Q: What does HSE06 on r2SCAN geometries give for an O vacancy holding one H (charge 0; as H on metal; the missing O was bonded to 2 In and 1 Ga; nearest metals In at 1.7 Å, In at 2.1 Å, Ga at 2.9 Å, Zn at 3.0 Å and Ga at 3.1 Å) in low-density a-InGaZnO4 model with ρ = 5.53 g·cm⁻³ (remark: not checked against measurements; a learned potential made the glass; it may ionize in a larger cell; this form is never the stable one in HSE06)?
A: The In, Ga and H hyperfine-induced ESR width (SD of the full spectrum about its centre) is 481.0 mT, the root-mean-square width of the entire electron spin resonance spectrum arising from indium, gallium and hydrogen hyperfine interactions (neglecting the nucleus that broadens it most) is 10.1 mT and the normalized participation ratio of the spin density (~170-atom cell) is 0.032.